With r2SCAN, we obtain for Nb$_{4}$TaHfB$_{8}$ [C2/m, no. 12] (under biaxial strain of +1.5% in the (001) plane) a longest Ta bond length in the first coordination shell of 2.520 Å and a strain component in the direction normal to (001) of -0.560 %. Calculations on SnCd$_{2}$S$_{3}$ [P-3m1, no. 164] with optPBE-vdW yield a ΔE$_{f}$ of -0.62 eV per atom.